Computed values

- BiZnBaSb [C2/m, #12], C_i⁰, cell size N_atoms = 32: r2SCAN DOS within ~0.4 eV of E_F 0.213 states/eV per atom
- BiSrCsBr6 [P312, #149], (11-20) surface, 15.3 Å slab: optB88-vdW conduction band minimum below the vacuum level 3.80 eV